Computed values

| formula | case | theory | remark | quadrupole interaction constant eQV_zz/h for zirconium-91 [MHz] |
|---|---|---|---|---|
| m-ZrO₂ | Cl_O defect, charge 0, spin 1/2, on the O site with 3 Zr at a mean 2.09 Å, about C1 symmetry, nucleus: Zr with 7 O at 2.06 to 2.28 Å, 3.12 Å from the atom with the most spin | r²SCAN on HSE06 geometries | not checked against measurements | -8.36 |